DFT results

With DFT-PBEsol, we obtain for TaW3Mo2 (No. 8) (ε = -3% along [010], all other strain components zero) a density of states within about 0.2 eV of the Fermi energy of 0.410 states/eV per atom, a ΔE vs. the undeformed cell of 22.43 meV per atom and a σ (uniaxial, tension positive) of -15.32 GPa.